polar orthorhombic (Pca21) Hf0.5Zr0.5O2 with Y on 6.25% of the cation sites and Ta on 6.25% of the cation sites, (001) film at 0% biaxial strain, one quasi-random Hf14Zr14Y2Ta2O64 cell, uniform polarization reversal through the tetragonal structure by HSE06 on r²SCAN+rVV10 geometries (remark: not checked against measurements) => activation barrier for ferroelectric switching 53.2 meV per formula unit
Mg-Zr co-doped wurtzite AlN with 8.33% Mg and 8.33% Zr on the cation sites, (0001) film, equibiaxial strain +3%, one SQS realization (Al40Mg4Zr4N48), lowest unconstrained path found for polarization switching in 48 f.u. by HSE06 on r²SCAN+rVV10 geometries (remark: not checked against measurements) => activation barrier for ferroelectric switching 62.4 meV per formula unit
O-doped wurtzite Al0.75Sc0.25N with O on 6.25% of anion sites and charge-compensating vacancies on 2.08% of cation sites, (0001) film with ε_xx = ε_yy = -1% in the film plane, one Al35Sc12N45O3 SQS supercell, all dipoles reversed together via the layered hexagonal structure by PBEsol (remark: not checked against measurements) => activation barrier for ferroelectric switching 308.8 meV per formula unit, energy difference between the reversed and initial states at fixed dopant positions 9.3 meV per formula unit
Y/H co-substituted polar orthorhombic Hf0.5Zr0.5O2, Y at 6.25% of the cation sublattice and H at 3.12% of the anion sublattice, stress-free, single Hf15Zr15Y2O62H2 special quasirandom structure, collective polarization reversal through the Pbcm intermediate with oxygen crossing the cation planes by LDA (remark: not checked against measurements) => activation barrier for ferroelectric switching 142.2 meV per formula unit, energy difference between the reversed and initial states at fixed dopant positions 1.1 meV per formula unit, half the switched polarization along c 65.9 μC/cm²
polar Pca2₁ phase of HfO2 with 6.25 cat.% Gd and compensating vacancies on 1.56% of O sites, (001) film with ε_xx = ε_yy = 0% in the film plane, one Hf30Gd2O63 SQS supercell, homogeneous reversal, former spacer layers carrying the polarization afterwards and former polar layers acting as spacers by r2SCAN (remark: not checked against measurements) => activation barrier for ferroelectric switching 43.8 meV per formula unit, energy difference between the reversed and initial states at fixed dopant positions 18.6 meV per formula unit, half the switched polarization along c 46.8 μC/cm²
polar orthorhombic (Pca21) HfO2 with Ho on 12.5% of the cation sites and compensating vacancies on 3.12% of the O sites, stress-free, one quasi-random Hf28Ho4O62 cell, lowest unconstrained path found for polarization reversal in 32 formula units by r2SCAN (remark: not checked against measurements; its saddle is one of uniform reversal) => activation barrier for ferroelectric switching 37.0 meV per formula unit
cation-codoped polar orthorhombic ZrO2 containing Mg (6.25% of cation sites) and Nb (12.5% of cation sites), zero stress, one Zr26Nb4Mg2O64 SQS supercell, coherent switching path through the t-phase by PBEsol (remark: not checked against measurements) => activation barrier for ferroelectric switching 33.0 meV per formula unit, energy difference between the reversed and initial states at fixed dopant positions -6.7 meV per formula unit, half the switched polarization along c 53.3 μC/cm²
wurtzite Al0.67Sc0.33N with Y on 16.7% of the cation sites, (0001) film at +1% biaxial strain, one quasi-random Al24Sc16Y8N48 cell, lowest unconstrained path found for polarization reversal in 48 formula units by r2SCAN (remark: not checked against measurements) => activation barrier for ferroelectric switching 38.8 meV per formula unit
polar orthorhombic (Pca21) Hf0.75Zr0.25O2 with Ti on 3.12% of the cation sites, stress-free, one quasi-random Hf23Zr8TiO64 cell, uniform polarization reversal with the polar and spacer layers swapping roles by r2SCAN (remark: not checked against measurements; another path to the same state is lower) => activation barrier for ferroelectric switching 56.2 meV per formula unit
polar Pca2₁ phase of HfO2 with 12.5 cat.% Sc and compensating vacancies on 3.12% of O sites, (001) film, equibiaxial strain 0%, one SQS realization (Hf28Sc4O62), lowest unconstrained path found for polarization switching in 32 f.u. by PBEsol (remark: not checked against measurements; the path passes a structure below both polar states) => activation barrier for ferroelectric switching 16.8 meV per formula unit
polar orthorhombic (Pca21) Hf0.5Zr0.5O2 with Sr on 3.12% of the cation sites and compensating vacancies on 1.56% of the O sites, (001) film at -2% biaxial strain, one quasi-random Zr16Hf15SrO63 cell, uniform polarization reversal through the tetragonal structure by r²SCAN+rVV10 (remark: not checked against measurements) => activation barrier for ferroelectric switching 57.2 meV per formula unit, energy difference between the reversed and initial states at fixed dopant positions 36.6 meV per formula unit, half the switched polarization along c 53.4 μC/cm²
polar Pca2₁ phase of ZrO2 with 6.25 cat.% Lu and compensating vacancies on 1.56% of O sites, Zr30Lu2O63 SQS (one configuration), (001) film strained biaxially by 0%, collective polarization reversal, o-t-o path by LDA (remark: not checked against measurements) => activation barrier for ferroelectric switching 28.0 meV per formula unit, energy difference between the reversed and initial states at fixed dopant positions 7.9 meV per formula unit, half the switched polarization along c 51.2 μC/cm²
polar Pca2₁ phase of ZrO2 with 6.25 cat.% La and compensating vacancies on 1.56% of O sites, (001) film, equibiaxial strain -2%, one SQS realization (Zr30La2O63), lowest unconstrained path found for polarization switching in 32 f.u. by PBEsol (remark: not checked against measurements) => activation barrier for ferroelectric switching 28.2 meV per formula unit
polar Pca2₁ phase of HfO2 with 12.5 cat.% Gd and compensating vacancies on 3.12% of O sites, biaxially strained (+2%) (001) film, single Hf28Gd4O62 SQS, coherent polarization reversal, O-crossing path through Pbcm (cation planes traversed) by r²SCAN+rVV10 (remark: not checked against measurements) => activation barrier for ferroelectric switching 183.3 meV per formula unit, energy difference between the reversed and initial states at fixed dopant positions 27.7 meV per formula unit, half the switched polarization along c 69.9 μC/cm²
polar orthorhombic (Pca21) HfO2 with Mg on 6.25% of the cation sites and compensating vacancies on 3.12% of the O sites, (001) film at -2% biaxial strain, one quasi-random Hf30Mg2O62 cell, lowest unconstrained path found for polarization reversal in 32 formula units by HSE06 on r²SCAN+rVV10 geometries (remark: not checked against measurements) => activation barrier for ferroelectric switching 33.2 meV per formula unit
cation-codoped polar orthorhombic HfO2 containing Ba (3.12% of cation sites) and W (3.12% of cation sites), stress-free, one Hf30BaWO64 SQS, most favourable unconstrained ferroelectric reversal path identified in a cell of 32 f.u. by HSE06 on r²SCAN+rVV10 geometries (remark: not checked against measurements) => activation barrier for ferroelectric switching 37.1 meV per formula unit